[r²SCAN+DMFT on the frontier bands at 600 K] ZrVO4 (space group P2/c): instantaneous local moment √⟨m_z²⟩ from DMFT for the frontier bands = 1 μ_B